Computed values

[r²SCAN] Zr10Co5Ir4CuSn2Bi8 (P-4, tetragonal): formation enthalpy = -0.6 eV atom⁻¹